DFT results

compound  symmetry  method  volume [Å³ per atom]
monoclinic Li2NpPuS4  P2/m, No. 10  r²SCAN  22